Computed values

With PBEsol, we obtain for the (10-10) surface of Fe2CoNi3 (space group P-3m1) (6.4 Å film) an E_surf of 2.7 J/m^2. Calculations on a neutral Li interstitial in LaOH (space group R-3m) (24-atom cell) with MVS yield a total spin moment per cell of 1.001 μ_B and a highest spin moment of any atom of 0.051 μ_B. With BLYP, we obtain for neutral antisite Sb on the Al sublattice (SbAl) (site 7 of 7) in Al₇As₂Sb₅ (space group P1) (supercell of 42 atoms) a calculated max. energy gap near E_F of 0.205 eV and a calculated electronic gap between occupied and empty levels of 0.000 eV. Calculations on the (001) facet of Ru-Ni compound Ru₄Ni (space group Immm) (film thickness 6.5 Å) with HISS (remark: doubtful: it includes the strain energy of another functional's geometry) yield an E_surf of 2.8 J/m^2. Calculations on Si substituting for Sb in Al2AsSb (space group C2/m) (1 in 18) with HSE12s yield a N(E) within ~0.4 eV of E_F of 0.315 states/eV per atom. Calculations on Pb substituting for In (8-fold site) in In (space group P63/m) (1 in 24) with r2SCAN yield a ⟨d⟩ from the doped site to its 8 NNs of 3.263 angstrom. Calculations on vanadium cobalt silicide (VCoSi) (space group R3̄m) with PBEsol yield a lowest zone-center optical phonon frequency (negative if imaginary) of 187.1 cm^-1. Calculations on the (112̄0) facet of scandium hafnium phosphide (ScHfP₂) (space group R3̄m) (film thickness 12.9 Å) with r2SCAN yield a mean nearest-neighbour (NN) spacing of 2.575 angstrom, a film thickness t from the outermost nuclear positions of 11.39 angstrom and a closest atom–atom distance of 2.458 angstrom.